First-principles data

When Co3NiPt4Se16 [P1, #1] is calculated with SOGGA (remark: doubtful: it includes the strain energy of another functional's geometry), the ΔE_mix vs. P1 CoPtSe4 and P1 NiPtSe4 is -4.540 meV/atom. When CoNiPt2Se8 [P1, #1] is calculated with PBEsol (remark: doubtful: it includes the strain energy of another functional's geometry), the ΔE_mix vs. P1 CoPtSe4 and P1 NiPtSe4 is -4.287 meV/atom. When CoNi3Pt4Se16 [P1, #1] is calculated with SOGGA (remark: doubtful: it includes the strain energy of another functional's geometry), the ΔE_mix vs. P1 CoPtSe4 and P1 NiPtSe4 is -1.460 meV/atom.